First-principles data

With r²SCAN+rVV10, we obtain for the scandium germanide Sc₅Ge₃ (P6₃/mcm) (spin polarisation off) an E_form of -0.94 eV per atom. With r²SCAN, we obtain for a NdIO₅(111) slab (C2/c) a surface energy γ of 0.95 J m-2. With r²SCAN, we obtain for the cadmium beryllium sulfide CdBeS₂ (I4̄2d) (elements: metals) a lowest energy change on exchanging the positions of two dissimilar atoms of 0.88 eV. Calculations on Ba7Zn8W(CO3)8F16 (P1) with r²SCAN yield a mean atomic volume of 12.6 Å3/atom. With r²SCAN, we obtain for intermetallic Ta₃Co₅ (Cmcm) (remark: the magnetic order is undecided) a maximum local magnetic moment of 1.67 μB, a net magnetization of 0.00 T, a spin polarization ratio at the Fermi energy (absolute value) of 0.00 % and an energy of the lowest non-ferromagnetic order relative to the ferromagnetic state of -3 meV per magnetic atom. Calculations on intermetallic Co₂Al₅ (P6₃/mmc) with r²SCAN yield a ρ of 4.45 g/cm3, a decomposition energy ΔE_d (compound minus competing phases) of -17 meV/atom, a cohesive energy E_c of 4.32 eV per atom and a DOS at the Fermi level of 0.12 per eV per atom. When it is measured, the density is 4.329 g/cm³ (X-ray). Calculations on the manganese gallium silicide Mn₅Ga₂Si (I4/mmm) with r²SCAN yield a K_0 of 127 GPa. Calculations on the silver zinc gallium selenide AgZnGaSe₃ (C222₁) with r²SCAN yield an optical dielectric constant calculated with r2SCAN of 7.36. With r²SCANh, we obtain for Ag7Cd5Si4S16 (P1) (no spin) a ρ of 4.45 g/cm3. With r²SCAN, we obtain for a chalcopyrite SnZnP₂(102) slab a surface energy γ of 0.87 J m-2. With r²SCANh, we obtain for AgSbSe (Pnma) a net magnetic moment μ of 0.00 μB per atom. With r²SCAN, we obtain for Ti₃SiN₂ (P6₃/mmc) an E_form of -1.52 eV per atom.